1. Ba3Fe2RuO9 [P63mc]: r²SCAN+U ħω_p 0.32 eV, square root of the mean-square Fermi velocity 0.45 ×10⁵ m/s, ρ_0λ product 220 ×10⁻¹⁶ Ω m², ω_p,min 0.12 eV, largest intraband plasma frequency 0.39 eV, ρ_0λ along the best axis 157 ×10⁻¹⁶ Ω m²
2. Pd6Cu5Ge [Immm]: r²SCAN ΔH_f -0.25 eV/atom